Calculated properties

formula  space group  method  density ρ [g/cm^3]  energy relative to the most stable decomposition products [meV atom⁻¹]  cohesive energy of the solid [eV atom⁻¹]
Li2CdTiO4  I-42m  DFT (r2SCAN)  4.16  59  4.93